DFT results

According to GGA-PBEsol, Cu2TlInTe4 (copper thallium indium telluride) (space group C2) has an enthalpy of mixing ΔH_mix from the I-42d end members CuInTe2 and CuTlTe2 of 0.407 meV/atom.